| Compound | Space group | Functional | Result |
|---|---|---|---|
| MnPaPu2O8 | P-1, #2 | DFT-r2SCAN | sizes of spin moments (with spin-orbit coupling, Mn) 3.30 μB; sizes of spin moments (with spin-orbit coupling, Pu) 3.41 μB; net spin moment (with spin-orbit coupling) 11.70 μB per formula unit |
| NdRu2Ge2 | I4/mmm | DFT-r2SCAN | permittivity at 633 nm (ε1) 4.5; permittivity at 633 nm (ε2) 17 |
| K6EuBr8 | Fm-3m, #225 | r²SCAN+rVV10 | electron density of states mass 0.26 m_e; effective density of conduction states at 300 K 3.4e+18 per cm³; distance to the next conduction band of its spin 0.63 eV; distance to the conduction bottom of the other spin 0.06 eV; hole density of states mass 38 m_e; effective density of valence states at 300 K 5.9e+21 per cm³ |
| SbO(PO4) | P212121, #19 | DFT-r2SCAN | nearest neighbours (P–O) 1.53 Å; nearest neighbours (Sb–O) 1.91 Å |
| FeRu2Al3 | P4/mmm | DFT-r2SCAN | unscreened plasma energy of free electrons 3.91 eV; lowest plasmon 21.59 eV; sunlight absorbed by an opaque piece 45 %; daylight through a 10 nm film 28 %; mean interband ε2 from 800 to 2500 nm 28 |
| ordered Ba0.5Sr0.5In2 | P-6m2, #187 | DFT-r2SCAN | mean Bader charge (Ba) 1.15 e; mean Bader charge (Sr) 1.33 e; mean Bader charge (In) -0.62 e |
| YMgAg | P-62m, #189 | DFT-r2SCAN | interband ε2 (0.5 eV) 102; interband ε2 (0.75 eV) 44; interband ε2 (1 eV) 24; interband ε2 (1.25 eV) 20; interband ε2 (1.5 eV) 20; interband ε2 (2 eV) 16 |
| Cu(NH3)5F2·NH3 | P21 | DFT-HSE06 | theoretical band gap 4.09 eV |
| PbZr3O7 | P21/m | DFT-r2SCAN | density 6.03 g/cm³ |
| Ba2Ti4O9F2 | C2/m, #12 | DFT-r2SCAN | energy above hull 2 meV/atom; cohesive energy 6.47 eV/atom; density 4.97 g/cm³ |
| Ni11Ge2Te4 | P4mm, #99 | r²SCAN+rVV10 | resistivity times mean free path along worst axis 139 ×10⁻¹⁶ Ω m²; spin polarisation of current 14 % |
| YCl3 | C2/m | DFT-HSE06 | theoretical least direct gap 6.03 eV; theoretical band gap with spin-orbit coupling 5.90 eV |